Simulation summary

r2SCAN+rVV10 with HSE06 band edges predicts that Pm-3m SmRh(111) on Pnma ThSe2(001) (remark: this method failed a lab check: a barrier's change between two metals on one substrate; 4f levels left out) has an electron Schottky barrier of 0.00555 eV and a hole Schottky barrier of 1.05 eV.

r2SCAN+rVV10 with HSE06 band edges predicts that Fm-3m Rh(110) on Pnma Ca2Ge(011) (remark: this method failed a lab check: a barrier's change between two metals on one substrate) has an electron Schottky barrier of 0.867 eV and a hole Schottky barrier of -0.173 eV.

r2SCAN+rVV10 with HSE06 band edges predicts that the cubic TaIr₃ (100)/orthorhombic Gd₃NbO₇ (010) interface (remark: this method failed a lab check: a barrier's change between two metals on one substrate; 4f levels left out) has an electron Schottky barrier of 2.13 eV and a hole Schottky barrier of 2.13 eV.

r2SCAN+rVV10 with HSE06 band edges gives the cubic Pt (111)/orthorhombic SnWO₄ (010) interface (remark: this method failed a lab check: a barrier's change between two metals on one substrate) an electron Schottky barrier of 0.792 eV and a hole Schottky barrier of 0.986 eV.

r2SCAN+rVV10 with HSE06 band edges gives the cubic NdSb (100)/orthorhombic Ca₂SnO₄ (101) interface (remark: this method failed a lab check: a barrier's change between two metals on one substrate; 4f levels left out) an electron Schottky barrier of 0.820 eV and a hole Schottky barrier of 3.65 eV.

r2SCAN with HSE06 band edges predicts that the Mo/GaSb (110) interface (remark: this method failed a lab check: a barrier's change between two contacts on one III–V crystal; this method failed a lab check: a barrier's change between two nitrides or other such compounds on Si or Ge) has an electron Schottky barrier of 0.234 eV and a hole Schottky barrier of 0.303 eV.

r2SCAN with HSE06 band edges predicts that Er on AlP(001) (remark: this method failed a lab check: a barrier's change between two contacts on one III–V crystal; this method failed a lab check: a barrier's change between two nitrides or other such compounds on Si or Ge; 4f levels left out) has an electron Schottky barrier of 0.147 eV and a hole Schottky barrier of 2.11 eV.

r2SCAN+rVV10 with HSE06 band edges gives the hexagonal SrAg₅ (0001)/orthorhombic SrZnO₂ (001) interface (remark: this method failed a lab check: a barrier's change between two metals on one substrate) an electron Schottky barrier of 0.530 eV and a hole Schottky barrier of 3.33 eV.

r2SCAN+rVV10 with HSE06 band edges gives P-6m2 WC(10-10) on C2/c V2Se9(110) (remark: this method failed a lab check: a barrier's change between two metals on one substrate) an electron Schottky barrier of 0.929 eV and a hole Schottky barrier of 0.605 eV.

r2SCAN+rVV10 with HSE06 band edges predicts that the interface between Ni (111) and TiO2-ended SrTiO₃ (001) has an electron Schottky barrier of 0.461 eV.

r2SCAN+rVV10 with HSE06 band edges predicts that Fm-3m Al(111) on C2/m SrBi2O4(100), fit 2 (remark: this method failed a lab check: a barrier's change between two metals on one substrate) has an electron Schottky barrier of 0.857 eV and a hole Schottky barrier of 2.68 eV.

r2SCAN+rVV10 with HSE06 band edges gives the orthorhombic PtSi (100)/4H SiC (0001)A interface (remark: this method failed a lab check: a barrier's change between two metals on one substrate) an electron Schottky barrier of 1.84 eV and a hole Schottky barrier of 1.30 eV.

r2SCAN+rVV10 with HSE06 band edges gives the cubic Al (100)/orthorhombic InSbS₃ (001) interface (remark: this method failed a lab check: a barrier's change between two metals on one substrate) an electron Schottky barrier of 0.710 eV and a hole Schottky barrier of 1.44 eV.

r2SCAN+rVV10 with HSE06 band edges gives P-3m1 HfTe2(0001) on P43212 ZnP2(001) (remark: this method failed a lab check: a barrier's change between two metals on one substrate) an electron Schottky barrier of 1.66 eV and a hole Schottky barrier of 0.465 eV.

r2SCAN+rVV10 with HSE06 band edges predicts that a graphite contact to MoSi₂N₄ monolayer (remark: this method failed a lab check: a barrier's change between two contacts, against spectra) has an electron Schottky barrier of 0.953 eV and a hole Schottky barrier of 1.42 eV.

r2SCAN+rVV10 with HSE06 band edges gives the hexagonal La (0001)/orthorhombic InBr (010) interface (remark: this method failed a lab check: a barrier's change between two metals on one substrate) an electron Schottky barrier of 0.658 eV and a hole Schottky barrier of 0.648 eV.